DFT results

Task: estimate the MACE-MPA-0 (machine-learned potential) result for Al<sub>3</sub>Ir<sub>2</sub>Ru<sub>4</sub>Ti<sub>3</sub> in P-3m1, no. 164.
Answer: bulk modulus 238 GPa

Task: estimate the r²SCAN result for Sc6InBAl4N12 in Cm.
Answer: computed smallest direct gap 2.464 eV

Q: What does MACE-MPA-0 (machine-learned potential) give for PtTa<sub>7</sub> in I4/mmm, no. 139?
A: The volume is 17.8 Å³/atom.

Q: What does LC-ωPBE give for Nb<sub>2</sub>O<sub>9</sub>Pb<sub>4</sub> in P6<sub>3</sub>/m, no. 176 (lattice fixed to that of Ba<sub>4</sub>Nb<sub>2</sub>O<sub>9</sub>)?
A: The computed smallest direct gap is 8.513 eV.

Task: estimate the PET-MAD-S 1.6+D3(BJ) (machine-learned potential) result for Hg<sub>3</sub>Se<sub>2</sub>Te<sub>2</sub>Zn in Cmm2, no. 35.
Answer: lowest optical phonon at the zone centre (negative if imaginary) 16.47 cm⁻¹

Task: estimate the HSE12s result for CGaMo<sub>2</sub> in R-3m, no. 166.
Answer: volume 13.3 Å³/atom

Task: estimate the HSE06 result for C<sub>2</sub>TaZr<sub>3</sub> in C2/m, no. 12.
Answer: density of states within about 0.4 eV of the Fermi level 0.468 states/eV per atom

Q: What does r²SCAN give for Ag<sub>3</sub>AlB<sub>8</sub> in P6/mmm, no. 191?
A: The density of states within about 0.4 eV of the Fermi level is 0.215 states/eV per atom.